DFT results

Task: estimate the r2SCAN+rVV10//rev-vdW-DF2 result for an adlayer of atomic O on Al/Cu-terminated η2-CuAl(001) (axes b < c < a) (1.23 nm² cell) (remark: not checked against measurements).
Answer: mean formation energy per adsorbate (0.8 per nm², against O2(g)) -3.64 eV